Calculated properties

monoclinic Tl$_{3}$La$_{2}$AcTe$_{6}$ in C2/m by r2SCAN+rVV10 => volume 38.1 A^3/atom
tetragonal Pd$_{3}$Zn in I4/mmm by r2SCAN => average Bader volume of Pd 15.6 Å³, average Bader volume of Zn 11.2 Å³
cubic Fe$_{2}$WGa in Fm-3m by r2SCAN => electronic density of states N(E$_{F}$) with SO coupling 0.39 per eV per atom
monoclinic Cs$_{4}$Sn$_{2}$Te$_{7}$ in C2/c by r2SCAN+rVV10 => calculated VBM–CBM gap 1.51 eV
monoclinic C$_{7}$H$_{6}$BNO$_{3}$ in P2$_{1}$/c by r2SCAN+rVV10 => volume 9.3 A^3/atom
cubic RuRhCuSi in F-43m by r2SCAN => minimum rhodium–copper bond distance d$_{min}$ 2.53 Å, minimum ruthenium–copper bond distance d$_{min}$ 2.53 Å, minimum ruthenium–silicon bond distance d$_{min}$ 2.53 Å
triclinic C$_{36}$H$_{28}$CuN$_{2}$O$_{2}$ in P-1 by r2SCAN+rVV10 => minimum hydrogen–carbon bond distance d$_{min}$ 1.08 Å, minimum carbon–oxygen bond distance d$_{min}$ 1.29 Å, minimum nitrogen–carbon bond distance d$_{min}$ 1.31 Å, shortest C–C distance 1.36 Å, minimum copper–oxygen bond distance d$_{min}$ 1.90 Å
trigonal AcIF$_{2}$ in P-3m1 by r2SCAN+rVV10 => minimum actinium–fluorine bond distance d$_{min}$ 2.51 Å, minimum actinium–iodine bond distance d$_{min}$ 3.42 Å